Computed values

r2SCAN run on interstitial O atom in the vicinity of the a-HfO2/a-In2O3 interface, d = 1.4 Å from interface 1 into a-In2O3, first shell: 2 In / 1 O (charge +2), 4 In (charge -2) (remark: one site in one model; a metastable level in HSE06; the glass itself may hold the carrier; its depth differs with its charge; the same calculation in HSE06 missed its lab check) finished: transition level above valence band of amorphous In2O3 (+1/0) = 0.15 eV